Calculated properties

DFT-PBEsol predicts that SnGeO4 in Cmmm has a formation energy of -1.7 eV per atom.

r²SCAN+D3(BJ) predicts that AlAsBN in P-6m2 has a formation energy of -0.3 eV per atom.